DFT results

SevenNet-0 (machine-learned potential) run on Cd3Ga2O6 (space group R3m) (remark: without LO-TO splitting) finished: highest phonon wavenumber at q = 0 (without LO–TO splitting) = 539 1/cm
PET-MAD-S 1.6 (machine-learned potential) run on NbHfCN (space group No. 123) (remark: without LO-TO splitting) finished: highest phonon wavenumber at q = 0 (without LO–TO splitting) = 596 1/cm